DFT results

orthorhombic BiVO₄(001)/hexagonal AgCoO₂(0001) heterojunction by r2SCAN+rVV10 with HSE06 band edges -> valence band discontinuity ΔEv (positive if higher in BiVO₄) -2.09 eV, conduction band discontinuity ΔEc (positive if higher in BiVO₄) -1.33 eV
orthorhombic SrSnO₃(010)/cubic CrN(100) heterojunction by r2SCAN+rVV10 with HSE06 band edges -> valence band discontinuity ΔEv (positive if higher in SrSnO₃) -2.86 eV, conduction band discontinuity ΔEc (positive if higher in SrSnO₃) -0.901 eV
wurtz-stannite Cu₂CdSiSe₄(110)/orthorhombic Ag₃PS₄(110) heterojunction by r2SCAN+rVV10 with HSE06 band edges -> valence band discontinuity ΔEv (positive if higher in Cu₂CdSiSe₄) 0.740 eV, conduction band discontinuity ΔEc (positive if higher in Cu₂CdSiSe₄) 0.0176 eV
cubic CdS(100)/monoclinic Al₂O₃(100) heterojunction by r2SCAN+rVV10 with HSE06 band edges -> valence band discontinuity ΔEv (positive if higher in CdS) 2.20 eV, conduction band discontinuity ΔEc (positive if higher in CdS) -2.33 eV
cubic CsPbBr₃(110)/cubic BaZrO₃(110) heterojunction, lattice match 2 by r2SCAN+rVV10 with HSE06 band edges -> valence band discontinuity ΔEv (positive if higher in CsPbBr₃) 3.40 eV, conduction band discontinuity ΔEc (positive if higher in CsPbBr₃) -0.255 eV
Fm-3m KF(100) on Cmce BaSiN2(010) by r2SCAN+rVV10 with HSE06 band edges -> valence band discontinuity ΔEv (positive if higher in KF) -5.40 eV, conduction band discontinuity ΔEc (positive if higher in KF) -1.14 eV
PbFCl-type LaSF(001)/cubic ZnSe(110) heterojunction, lattice match 2 by r2SCAN+rVV10 with HSE06 band edges -> valence band discontinuity ΔEv (positive if higher in LaSF) -1.15 eV, conduction band discontinuity ΔEc (positive if higher in LaSF) -1.14 eV
tetragonal PrSF(001)/cubic InP(110) heterojunction by r2SCAN+rVV10 with HSE06 band edges (remark: 4f levels left out) -> valence band discontinuity ΔEv (positive if higher in PrSF) -1.58 eV, conduction band discontinuity ΔEc (positive if higher in PrSF) -0.885 eV
C2221 BaNb2O6(010) on I-42d CuGaS2(110) by r2SCAN+rVV10 with HSE06 band edges -> valence band discontinuity ΔEv (positive if higher in BaNb₂O₆) -3.32 eV, conduction band discontinuity ΔEc (positive if higher in BaNb₂O₆) -1.16 eV
orthorhombic ScAlO₃(100)/monoclinic ScNbO₄(110) heterojunction by r2SCAN+rVV10 with HSE06 band edges -> valence band discontinuity ΔEv (positive if higher in ScAlO₃) -0.370 eV, conduction band discontinuity ΔEc (positive if higher in ScAlO₃) 1.03 eV
orthorhombic Rb₂S₅(001)/orthorhombic P(010) heterojunction by r2SCAN+rVV10 with HSE06 band edges -> valence band discontinuity ΔEv (positive if higher in Rb₂S₅) -0.793 eV, conduction band discontinuity ΔEc (positive if higher in Rb₂S₅) 1.57 eV
C2/m As2Te3(001) on P-3m1 Ag2BaS2(0001) by r2SCAN+rVV10 with HSE06 band edges -> valence band discontinuity ΔEv (positive if higher in As₂Te₃) 0.548 eV, conduction band discontinuity ΔEc (positive if higher in As₂Te₃) -0.773 eV
R-3m Bi2Te3(0001) on Fm-3m ThO2(111) by r2SCAN+rVV10 with HSE06 band edges -> valence band discontinuity ΔEv (positive if higher in Bi₂Te₃) 1.51 eV, conduction band discontinuity ΔEc (positive if higher in Bi₂Te₃) -4.26 eV
monoclinic HfSe₃(001)/rhombohedral Al₂O₃(01-12) heterojunction by r2SCAN+rVV10 with HSE06 band edges -> valence band discontinuity ΔEv (positive if higher in HfSe₃) 2.30 eV, conduction band discontinuity ΔEc (positive if higher in HfSe₃) -5.07 eV
M'-GdTaO₄(001)/orthorhombic AlGaN₂(100) [wurtzite (11-20)] heterojunction by r2SCAN+rVV10 with HSE06 band edges (remark: 4f levels left out) -> valence band discontinuity ΔEv (positive if higher in GdTaO₄) -1.15 eV, conduction band discontinuity ΔEc (positive if higher in GdTaO₄) 0.0667 eV
α-B₆O(0001)/hexagonal MoTe₂(0001) heterojunction by r2SCAN+rVV10 with HSE06 band edges -> valence band discontinuity ΔEv (positive if higher in B₆O) -1.98 eV, conduction band discontinuity ΔEc (positive if higher in B₆O) -0.386 eV
cubic Cs₂TeCl₆(100)/cubic ScN(100) heterojunction by r2SCAN+rVV10 with HSE06 band edges -> valence band discontinuity ΔEv (positive if higher in Cs₂TeCl₆) -2.09 eV, conduction band discontinuity ΔEc (positive if higher in Cs₂TeCl₆) 0.173 eV
zircon-type NbBO₄(100)/trigonal HfSe₂(0001) heterojunction by r2SCAN+rVV10 with HSE06 band edges -> valence band discontinuity ΔEv (positive if higher in NbBO₄) -2.86 eV, conduction band discontinuity ΔEc (positive if higher in NbBO₄) 0.442 eV
P-4m2 HgCdTe2(001) [zincblende (100)] on C2/c Y2GeO5(10-1) by r2SCAN+rVV10 with HSE06 band edges -> valence band discontinuity ΔEv (positive if higher in HgCdTe₂) 2.43 eV, conduction band discontinuity ΔEc (positive if higher in HgCdTe₂) -3.00 eV
R-3m Ca2AsI(10-14) on P-4m2 CdZnTe2(001) [zincblende (100)] by r2SCAN+rVV10 with HSE06 band edges -> valence band discontinuity ΔEv (positive if higher in Ca₂AsI) -0.339 eV, conduction band discontinuity ΔEc (positive if higher in Ca₂AsI) 0.236 eV
hexagonal WSe₂(0001)/tetragonal Bi₂O₂Se(112) heterojunction by r2SCAN+rVV10 with HSE06 band edges -> valence band discontinuity ΔEv (positive if higher in WSe₂) 0.199 eV, conduction band discontinuity ΔEc (positive if higher in WSe₂) 0.666 eV
rock-salt HoN(100)/cubic GaAs(100) heterojunction, lattice match 2 by r2SCAN+rVV10 with HSE06 band edges (remark: 4f levels left out) -> valence band discontinuity ΔEv (positive if higher in HoN) -1.22 eV, conduction band discontinuity ΔEc (positive if higher in HoN) -1.69 eV
cubic MgSe(100)/cubic Li₂Te(111) heterojunction by r2SCAN+rVV10 with HSE06 band edges -> valence band discontinuity ΔEv (positive if higher in MgSe) -0.582 eV, conduction band discontinuity ΔEc (positive if higher in MgSe) -0.965 eV
Pnnm RuAs2(010) on P63/mmc MoTe2(0001) by r2SCAN+rVV10 with HSE06 band edges -> valence band discontinuity ΔEv (positive if higher in RuAs₂) -0.134 eV, conduction band discontinuity ΔEc (positive if higher in RuAs₂) -0.344 eV
P-3m1 SrMg2Sb2(0001) on P63/mmc MoTe2(0001) by r2SCAN+rVV10 with HSE06 band edges -> valence band discontinuity ΔEv (positive if higher in SrMg₂Sb₂) 1.05 eV, conduction band discontinuity ΔEc (positive if higher in SrMg₂Sb₂) 1.14 eV
orthorhombic BaGeO₃(001)/rhombohedral AlF₃(0001) heterojunction by r2SCAN+rVV10 with HSE06 band edges -> valence band discontinuity ΔEv (positive if higher in BaGeO₃) 4.06 eV, conduction band discontinuity ΔEc (positive if higher in BaGeO₃) -1.18 eV
wurtz-kesterite Ag₂ZnSiS₄(010)/orthorhombic Ag₃AsS₄(010) heterojunction by r2SCAN+rVV10 with HSE06 band edges -> valence band discontinuity ΔEv (positive if higher in Ag₂ZnSiS₄) -0.180 eV, conduction band discontinuity ΔEc (positive if higher in Ag₂ZnSiS₄) 1.21 eV
tetragonal AlInP₂(100) [zincblende (110)]/cubic SrTiO₃(100) heterojunction, lattice match 4 by r2SCAN+rVV10 with HSE06 band edges -> valence band discontinuity ΔEv (positive if higher in AlInP₂) 2.40 eV, conduction band discontinuity ΔEc (positive if higher in AlInP₂) 1.25 eV
tetragonal BaSrTi₂O₆(110) [perovskite (100)]/cubic CsCl(110) heterojunction, lattice match 3 by r2SCAN+rVV10 with HSE06 band edges -> valence band discontinuity ΔEv (positive if higher in BaSrTi₂O₆) 0.494 eV, conduction band discontinuity ΔEc (positive if higher in BaSrTi₂O₆) -2.79 eV
tetragonal InGaP₂(112) [zincblende (110)]/cubic AlP(110) heterojunction by r2SCAN+rVV10 with HSE06 band edges -> valence band discontinuity ΔEv (positive if higher in InGaP₂) 0.758 eV, conduction band discontinuity ΔEc (positive if higher in InGaP₂) 0.273 eV
cubic Cs₂PbCl₆(100)/orthorhombic BiVO₄(010) heterojunction by r2SCAN+rVV10 with HSE06 band edges -> valence band discontinuity ΔEv (positive if higher in Cs₂PbCl₆) 0.532 eV, conduction band discontinuity ΔEc (positive if higher in Cs₂PbCl₆) -0.595 eV
Fm-3m RbI(100) on R-3 BaSnF6(10-10) by r2SCAN+rVV10 with HSE06 band edges -> valence band discontinuity ΔEv (positive if higher in RbI) 5.21 eV, conduction band discontinuity ΔEc (positive if higher in RbI) 2.06 eV